First-principles data

Task: estimate the DFT-r2SCAN result for AlIrO4 [Cmmm].
Answer: quadrupole coupling size (Ir) 336 MHz and highest NQR line (Ir) 184 MHz

Q: What does r2SCAN+rVV10 give for gold-197 Mössbauer spectra of La2AuSb [No. 63]?
A: The quadrupole splitting (Au) is 2.06 mm/s, the field gradient Vzz (Au) is 19.3 ×10²¹ V/m² and the field gradient's asymmetry (Au) is 0.19.